We ran SevenNet-l3i5 (machine-learned potential) on Sr2NbSnO6 in C2/m and found that its lowest zone-center optical phonon frequency (negative if imaginary) is 75.74 1/cm. We ran PBE on D022 TaAl3 and found that its lowest zone-center optical phonon frequency (negative if imaginary) is 154.9 1/cm. When Ni4Si3Ge in Pm is calculated with PET-OMat-S (machine-learned potential), the lowest zone-center optical phonon frequency (negative if imaginary) is 137.7 1/cm. When the potassium scandium copper iodide K2ScCuI6 in Fm-3m is calculated with PBEsol, the lowest zone-center optical phonon frequency (negative if imaginary) is -35.15 1/cm. We ran PBE on wurtzite MgTe in P6_3mc (+2.4% axial strain along [0001] at fixed cross-section) and found that its lowest zone-center optical phonon frequency (negative if imaginary) is 41.42 1/cm, its mean high-frequency relative permittivity is 5.541, its directionally averaged long-wavelength refractive index is 2.354 and its optical birefringence (extraordinary minus ordinary) is 0.028. When a sheet of SnGeO4 (-0.8% uniaxial strain along a shortest lattice vector) is calculated with rigid-ion Morse (force field), the lowest zone-center optical phonon frequency (negative if imaginary) is 125.5 1/cm. We ran SevenNet-0 (machine-learned potential) on the indium scandium oxide InSc3O6 in Pm and found that its lowest zone-center optical phonon frequency (negative if imaginary) is 97.33 1/cm. We ran PBEsol on SiC3 in P-4m2 and found that its lowest zone-center optical phonon frequency (negative if imaginary) is 469.9 1/cm, its mean high-frequency relative permittivity is 7.202 and its directionally averaged long-wavelength refractive index is 2.684. When Hf3N4 in I-43d is calculated with PBEsol, the lowest zone-center optical phonon frequency (negative if imaginary) is 56.92 1/cm, the mean high-frequency relative permittivity is 6.439, the directionally averaged long-wavelength refractive index is 2.538 and the optical birefringence (extraordinary minus ordinary) is 0.000. When the titanium oxide TiO2 in Fm-3m (in the unit cell of ZrO2) is calculated with PBE, the lowest zone-center optical phonon frequency (negative if imaginary) is -263.6 1/cm, the mean high-frequency relative permittivity is 11.21, the directionally averaged long-wavelength refractive index is 3.349 and the optical birefringence (extraordinary minus ordinary) is 0.000. Experiment gives unstrained TiO2 (phase not stated) a refractive index of 2.584 (single crystal). Experiment gives unstrained TiO2 (rutile, P42/mnm) an electronic permittivity of 7.37 (weighted mean over directions) and a size of the birefringence of 0.287 (visible). When In5SbAs4 in I-4m2 is calculated with PET-OMat-S (machine-learned potential), the lowest zone-center optical phonon frequency (negative if imaginary) is 36.82 1/cm. We ran PET-MAD-S 1.6 (machine-learned potential) on HfVCN in R3m and found that its lowest zone-center optical phonon frequency (negative if imaginary) is 156.0 1/cm.